Calculated properties

Task: estimate the r²SCAN+U result for monoclinic Sc₂Ti₄O₉ (No. 9).
Answer: mh* (∥ b) 5.4 m₀ and hole eff. mass (3° from [101̄]) 22 m₀

Task: estimate the r²SCAN+rVV10 result for Sr8AsP3I4 (R-3m).
Answer: E_above_hull 1 meV per atom, cohesive energy per atom 3.88 eV/atom, density 4.15 g/cm^3 and formation energy E_f calculated with spin–orbit coupling (SOC) -1.680 eV/atom

Task: estimate the r²SCAN+rVV10 result for rhombohedral K₂MgInCl₆ (No. 166).
Answer: minimum magnesium–chlorine bond distance d_min 2.35 Å, minimum indium–chlorine bond distance d_min 2.51 Å and minimum potassium–chlorine bond distance d_min 3.17 Å

Task: estimate the DFT (r2SCAN) result for monoclinic Mn₂Zr₃S₈ (No. 12).
Answer: electron effective mass m* 0.80 m₀